crystal; space group; system; theory; atomic volume [Å3/atom]
hexagonal WTiC₂ (tungsten titanium carbide); P6̄; -; r2SCAN+SOC; 11.2
cubic Ru₂Si (ruthenium silicide); Fm3̄m; at 4 gigapascals; DFT-PBEsol; 14.2
tetragonal Fr₂PtH₂ (francium platinum hydride); I4/mmm; -; MS2; 26.6
hexagonal BaNi₃Cu₂ intermetallic; P6/mmm; -; hybrid DFT (HSE06); 15.5
GaAl2N3; Imm2; at 10 GPa; DFT-PBEsol; 10.3
Sn2TiSe4Te2; C2/m; at 3 GPa; r2SCAN+D3(BJ); 24.8
orthorhombic Cd₃ZnTe₄ (cadmium zinc telluride); Amm2; uniaxially strained by +3% along [100]; PET-OMat-S+D3(BJ) (machine-learned potential); 33.3
monoclinic Zn₃SiGe₂P₆; C2; -; vdW-DF3-opt2; 19.6